First-principles data

r2SCAN meta-GGA gives interstitial oxygen diffusion in hexagonal tantalum silicide TaSi2 (space group No. 180) (O surrounded by 2 Si and 1 Ta at the rate-determining saddle point for three-dimensional diffusion) a shortest O-Si distance of 1.70 Å, a shortest O-Ta distance of 2.00 Å, a distance of O from the nearest ideal Si site of 1.43 Å and a length of O's hop of 3.10 Å.
HSE06 hybrid DFT gives Zn on Si's site next to interstitial Co in diamond cubic Si (space group Fd-3m) (charge -1, spin 1, about C3v symmetry, nucleus: Si with 4 Si at 2.35 to 2.36 Å, 4.53 Å from the atom with the most spin, mean of 3 alike) (remark: the isotropic part lacks core polarization) a principal ²⁹Si hyperfine value (smallest in size) of -3.63 MHz, a principal ²⁹Si hyperfine value (middle in size) of -3.75 MHz and a principal ²⁹Si hyperfine value (largest in size) of -4.91 MHz.
rev-vdW-DF2 predicts that the reaction Rh(hfac)(CO)2* → Rh(CF3C(O)CC(CF3)O)(CO)2* + H* on Rh(111) precovered with 5.7 NH per nm² (1.57 nm² cell, hfac: hexafluoroacetylacetonate) (remark: this method missed its lab check on clean surfaces' barriers; the barrier may be too high, as the path starts above the reactants' lowest state) has an activation barrier from the adsorbed reactant of 2.02 eV, an energy of the transition state relative to the gas-phase reactant of -0.73 eV and an energy of the transition state less that on the clean surface, both relative to the gas of 1.29 eV.
r2SCAN meta-GGA gives an O atom (bonded to 3 Ga; 3.91 Å from the defect) at interstitial H (charge -1; as a hydroxyl; nearest metals Ga at 2.3 Å, Ga at 2.5 Å, In at 2.5 Å, Ga at 2.9 Å and In at 3.0 Å) in a-InGaO (In:Ga = 1:2) (remark: not checked against measurements; a learned potential made the glass; metals trap two of the electrons, and in HSE06 such forms are almost never as stable as charge +1; includes a lasting rearrangement of the glass; without the cell's charged background, about 0.2 eV higher per unit of positive charge; with the core hole its sign may differ) an initial-state O 1s binding-energy shift (relative to its element's mean in the defect-free film) of 0.07 eV and an initial-state O 1s binding-energy shift (relative to the same atom without the defect) of -0.27 eV.
r2SCAN meta-GGA predicts that an extra F atom in amorphous W36Si14N50 (in one cell, at the highest saddle of the easiest endless path, with nearby atoms Si 1.92, W 2.13, N 2.16 Å away) (remark: a learned potential made the glass) has an imaginary vibrational frequency of F in the fixed host (lowest of three modes) of 106 cm⁻¹, a vibrational frequency of F in the fixed host (middle of three modes) of 393 cm⁻¹ and a vibrational frequency of F in the fixed host (highest of three modes) of 511 cm⁻¹.
LAK on r2SCAN geometries predicts that an O atom (bonded to 3 In and 1 Ga; 3.28 Å from the defect) at an O vacancy (charge +2; the missing O was bonded to 3 In and 1 Ga; nearest metals In at 2.4 Å, In at 2.4 Å, Ga at 2.5 Å, In at 2.6 Å and Ga at 3.1 Å) in amorphous In-Ga oxide (In:Ga = 1:1) (remark: such values missed their lab check; a learned potential made the glass; includes a lasting rearrangement of the glass) has a quadrupole coupling C_Q of ¹⁷O of -3.11 MHz.
RPBE predicts that substitutional P on the Ni sublattice at the NiAl(110)/N-terminated wurtzite AlN(000-1) coincidence interface (0.93 nm² of interface per solute atom, surface cell ratio 8:11, relative rotation 12.4°, residual AlN strain 3.7% / -2.7%) (remark: the same calculation in r2SCAN missed its lab check; an idealized interface, with no sites tried inside the AlN; the conductor would break within itself first) has a Rice-Wang change in the work of separation per solute atom (negative if embrittling) (solute on the NiAl fracture surface) of -0.75 eV.
ωB97M-V/SMD//B3LYP-D4 gives the second transition state for Sc–O bond cleavage in the Sc2O3 cluster model Sc(OH)F(H2O)-OSc(OH)2(H2O) by HF and H3O⁺ in aqueous solution (3 further explicit waters, etchant at 1 mol/L, its parts already together, a path on which the metal first binds the new group; at this point: Sc-O breaks) a Sc-O Wiberg bond order (bond to the leaving group) of 0.10.